{"compound": "zinc-blende gallium phosphide", "space_group": "F-43m", "system": "neutral P-on-Ga antisite defect, 32-atom host supercell, P-rich regime", "method": "r2SCAN", "defect formation enthalpy ΔH_f [eV]": 2.2}